Computed values

* BaAgSb (barium silver antimonide) [No. 194], temperature: 900, bands: hse06, carriers: holes, doping: 19: phonons at Γ and the response to a field (r2SCAN) ε_s (AMSET input) 20.2, effective polar optical phonon energy 15 meV
* CdGaSbS [No. 31], temperature: 900, bands: hse06, carriers: electrons, doping: 19: phonons at Γ and the response to a field (r2SCAN) ε_s (AMSET input) 12.2, effective polar optical phonon energy 31 meV
* half-Heusler ScNiBi [F-43m], temperature: 300, bands: hse06, carriers: holes, doping: 19: phonons at Γ and the response to a field (r2SCAN) ε_s (AMSET input) 23.7, effective polar optical phonon energy 29 meV
* YZr2Ni3InBi2 [No. 44], temperature: 900, bands: hse06, carriers: electrons, doping: 19: phonons at Γ and the response to a field (r2SCAN+rVV10) ε_s (AMSET input) 25.9, effective polar optical phonon energy 27 meV
* ordered CdSb0.5As0.5 [No. 29]: phonons at Γ and the response to a field (r2SCAN+rVV10) ε_s (AMSET input) 29.0
* ordered Mg0.25Cd0.75Sb2 [No. 21], temperature: 300, bands: hse06, carriers: holes, doping: 19: phonons at Γ and the response to a field (r2SCAN+rVV10) ε_s (AMSET input) 22.7, effective polar optical phonon energy 11 meV
* diindium triselenide (In2Se3) [No. 4], temperature: 600, bands: hse06, carriers: electrons, doping: 19: phonons at Γ and the response to a field (r2SCAN+rVV10) ε_s (AMSET input) 22.2, effective polar optical phonon energy 15 meV
* Zn2Ni3O8 [C2/m]: phonons at Γ and the response to a field (r2SCAN+U) ε_s (AMSET input) 13.5, effective polar optical phonon energy 47 meV